{"compound": "PdIrSi", "space_group": "P-62m", "method": "PET-OMat-S (machine-learned potential)", "remark": "without LO-TO splitting", "highest phonon wavenumber at q = 0 (without LO–TO splitting) [cm^-1]": 378}